First-principles data

transition-state theory on ωB97M-V//r2SCAN+rVV10 gives the reaction [C4H9O3P]H* + RuO4 → [C4H9O3P]ORuO2(OH)* at a full inhibitor layer of butylphosphonic acid (bound by BuPO3H2 + OH* → PC4H10O3* + H2O; 0.7 per nm²) on methylated amorphous SiO2 (a model of SiOCH), with 2.8 Si-CH3 and 1.4 OH per nm² (1.45 nm² cell, gas at 10 Pa) (remark: not checked against measurements; its electronic state is in doubt; one patch of a glass that a learned potential made; the slab may have a lower form; with estimated vibrations) a log10 of the net rate per site in s⁻¹ at 150 °C, for this reaction in the absence of competing ones of -7.0, a log10 of the net rate per site in s⁻¹ at 250 °C, for this reaction in the absence of competing ones of -5.5 and a log10 of the net rate per site in s⁻¹ at 350 °C, for this reaction in the absence of competing ones of -4.4.